Zr6CuO (space group P-1), (010) surface | r2SCAN+rVV10 | surface energy 1.91 J/m2
tetragonal CuIn2Sc (001) (space group I4/mmm) | r2SCAN+rVV10 | surface energy 1.12 J/m2
WRu3 (space group P-6m2), (10-10) surface | r2SCAN+rVV10 | surface energy 3.28 J/m2
Sr2F5 (space group C2/m), (112) surface | DFT-r2SCAN | surface energy 0.41 J/m2
rhombohedral Hf2In2Rh3 (0001) (space group R3m) | DFT-r2SCAN | surface energy 1.49 J/m2
Mn2Al13 (space group P-1), (101) surface | DFT-r2SCAN | surface energy 1.11 J/m2
H-type La2O7Si2 (100) (space group P-1) | DFT-r2SCAN | surface energy 0.76 J/m2
tetragonal AlGaNiO4 (001) (space group P4122) | DFT-r2SCAN | surface energy 1.85 J/m2
triclinic Ge15RuSe8Te8 (03-2) (space group P1) | DFT-r2SCAN (remark: may be polar) | surface energy 0.24 J/m2
tetragonal Au2Sc2Sn (310) (space group P4/mbm) | DFT-r2SCAN | surface energy 1.18 J/m2
tetragonal AgGaMgTe3 (110) (space group I-42d) | r2SCAN+rVV10 | surface energy 0.41 J/m2
dzharkenite (FeSe2), (110) face, NM calculation | DFT-r2SCAN | surface energy 1.25 J/m2
Ni2B (space group I4/mcm), (101) surface, no spin | DFT-PBEsol | surface energy 2.67 J/m2
orthorhombic NiPrSn2 (131) (space group Cmcm), NM calculation | DFT-r2SCAN | surface energy 0.88 J/m2
wurtzite MgTe (20-21) | DFT-r2SCAN (remark: may be polar) | surface energy 0.49 J/m2
tetragonal Ta (001) (space group P42/mnm) | DFT-PBEsol | surface energy 2.79 J/m2; vs experimental value: Ta (bcc, Im-3m): mean surface energy 2.8 J/m²
hexagonal In3Sb3Zr10 (0001) (space group P-62m) | DFT-r2SCAN | surface energy 1.45 J/m2
orthorhombic NTi4 (130) (space group Cmmm) | r2SCAN+rVV10 | surface energy 2.33 J/m2
tetragonal GdPd2Si2 (101) (space group I4/mmm) | DFT-r2SCAN | surface energy 1.63 J/m2
orthorhombic ordered HgTe0.25Se0.75 (100) (space group Pmn21) | DFT-r2SCAN | surface energy 0.12 J/m2
Pr2InGe2 (space group P4/mbm), (221) surface | DFT-r2SCAN | surface energy 0.93 J/m2
Pb2InI5 (space group I4/mcm), (211) surface | r2SCAN+rVV10 | surface energy 0.27 J/m2
Cd3ZnSe4 (space group P-43m), (310) surface | r2SCAN+rVV10 (remark: perhaps lowered by a distortion) | surface energy 0.62 J/m2
cubic Cl6Cs2LiLu (110) (space group Fm-3m) | DFT-r2SCAN | surface energy 0.22 J/m2
aragonite (CCaO3), (210) face | r2SCAN+rVV10 | surface energy 0.71 J/m2; vs experimental value: CCaO3 (R-3c): surface energy 0.23 J/m² (single crystal, solid-vapour)
rhombohedral NbNi2ScSn2 (11-20) (space group R3m), NM calculation | r2SCAN+rVV10 | surface energy 2.18 J/m2
AgCuZnSnTe4 (space group I-4), (211) surface | r2SCAN+rVV10 | surface energy 0.50 J/m2
hexagonal BaGe3O4 (11-20) (space group P-62c) | DFT-r2SCAN | surface energy 0.39 J/m2
monoclinic Ge4O9Sn (13-1) (space group C2) | DFT-r2SCAN (remark: may be polar) | surface energy 0.84 J/m2
Y4Ge3 (space group I-43d), (211) surface | DFT-r2SCAN | surface energy 1.31 J/m2
tetragonal ordered RhIn0.75Ga0.25 (110) (space group P4/mmm) | DFT-r2SCAN | surface energy 1.39 J/m2
triclinic BF3Na2O4S (302) (space group P-1) | r2SCAN+rVV10 | surface energy 0.38 J/m2